Simulation summary

NH3(ads) → NH2(ads) + H(ads) on Mo(110) at a CH2CHCH2 precoverage of 2.7 nm⁻², 1.12 nm² cell
functional: r2SCAN+rVV10//rev-vdW-DF2
remark: the same calculation in rev-vdW-DF2 missed its lab check on clean surfaces' barriers; the barrier may be too high, as the path starts above the reactants' lowest state; any barrier to entering the layer is left out
apparent activation barrier, referenced to the gas-phase reactant: -0.08 eV